First-principles data

- K2Au (Fd-3m): PBE mass density 2.96 g/cc, energy above the convex hull of competing phases 16 meV/atom, E_coh 1.79 eV/atom, density of states at the Fermi level 0.39 per eV per atom
- ThAl3 (P63/mmc, No. 194): r²SCAN ΔHf -0.43 eV/atom; vs expt.: formation enthalpy = -26.7 kcal/mol, or -0.289 eV/atom (298 K)
- LiNi2CrO4 (P2/m, No. 10): r²SCAN+U ΔHf -1.75 eV/atom
- ThAsPo2 (Cmcm, No. 63): r²SCAN+rVV10, from the optical spectrum intraband plasma frequency 6.12 eV